Simulation summary

crystal & symmetry & case & functional & remark & γ_surf [J/m^2] \\
\hline
Cu₂Se₂Sr (112̄0) & P3̄m1 & 8.2 Å slab & N12 & doubtful: it includes the strain energy of another functional's geometry & 0.3 \\
Mo₃Nb₅ (110) & P4/mmm & 9.1 Å slab & r2SCAN & - & 2.6 \\
MgCdS2 & Cm & (010) surface, 10.2 Å film & PBEsol & - & 0.5 \\
ordered AlP₀.₂₅As₀.₂₅Sb₀.₅ (112̄0) & P3m1 & 4.1 Å slab & HSE06 & - & 0.5 \\